compound; space group; case; method; remark; result
clean (111) surface of copper; -; "surface Cu atom (bonded to H and 9 Cu; 0.1 Å above the adsorbate-free surface's top heavy atom; one of 3 alike) beside the adsorbed product of the step B2H6 → H* + B2H5* (B2H6 dissociates at its B-H bond), coverage 1.14 per nm²"; r2SCAN on r2SCAN+rVV10 geometries; the product may have lower forms; "Q_Bader of Cu (ground state) 0.07 e; Cu Bader charge (core-hole state, incl. hole charge) 0.56 e"
copper oxide Cu2O; Pn-3m, cubic; Cl_O-H_i associate, charge 0; r²SCAN; -; "mean Bader charge on 2 Cu atoms at 3.5 Å from the defect centre 0.59 e; Bader charge on a single O atom at 3.8 Å from the defect centre -1.10 e; Bader charge on a single Cu atom at 4.1 Å from the defect centre 0.54 e; mean Bader charge on 2 Cu atoms at 4.3 Å from the defect centre 0.55 e; mean Bader charge on 2 Cu atoms at 4.4 Å from the defect centre 0.56 e; Bader charge on a single O atom at 4.7 Å from the defect centre -1.09 e"